Simulation summary

Task: estimate the HSE result for a Ga atom (bonded to 3 O at 1.91 to 2.00 Å and 1 In at 2.96 Å; 1.6 Å from the defect's centre; 6.6 Å into the amorphous InGaZnO4 from the other interface) at an O vacancy (charge 0; 6.5 Å into the amorphous InGaZnO4 from the interface) in a stack of a-HfO2-coated a-InGaZnO4 (remark: one small model of the interface).
Answer: intrinsic-atomic-orbital (IAO) charge of Ga (ground state) 0.63 e

Q: What does HSE give for a Ga atom (bonded to 4 N at 1.86 to 2.05 Å; 1.9 Å from the defect's centre; 1.5 Å into the GaN from the interface at the N face (000-1) of GaN) at an N dangling bond (backed by three Ga) (charge -1; 1.1 Å into the GaN from the interface at the N face (000-1) of GaN) in a stack of HfO2 layer on the (0001) surface of GaN (remark: one small model of the interface)?
A: The intrinsic-atomic-orbital (IAO) charge of Ga (ground state) is 0.81 e.

Task: estimate the HSE result for a Ga atom (bonded to 4 O at 1.81 to 1.89 Å; 2.4 Å from the defect's centre; 0.4 Å into the amorphous InGa3Zn2O8 from the interface) at an O vacancy (charge +2; 0.2 Å into the amorphous InGa3Zn2O8 from the interface) in a stack of a-Al2O3-coated a-InGa3Zn2O8 (remark: one small model of the interface; includes a wider rearrangement of the stack).
Answer: intrinsic-atomic-orbital (IAO) charge of Ga (ground state) 1.12 e

Q: What does HSE give for a Ga atom (bonded to 4 N at 1.92 to 2.02 Å; 2.4 Å from the defect's centre; 3.5 Å into the GaN from the interface at the Ga face (0001) of GaN) at interstitial H (charge +1; 1.3 Å into the GaN from the interface at the Ga face (0001) of GaN) in a stack of Al2O3 on GaN(0001) (remark: one small model of the interface; the glass has partly ordered)?
A: The intrinsic-atomic-orbital (IAO) charge of Ga (ground state) is 0.87 e.

Q: What does HSE give for a Ga atom (bonded to 3 O at 1.81 to 2.21 Å and 1 N at 1.83 Å; bonded to the added N; 0.2 Å into the amorphous InGaZn4O7 from the interface) at an O vacancy with 2 N in place of 2 O beside it (charge +6; 1.3 Å into the amorphous InGaZn4O7 from the interface) in a stack of a-HfO2-coated a-InGaZn4O7 (remark: one small model of the interface; includes a wider rearrangement of the stack; an unsure alignment; atoms move off their sites; the defect has rebonded away from its first site)?
A: The intrinsic-atomic-orbital (IAO) charge of Ga (ground state) is 0.83 e.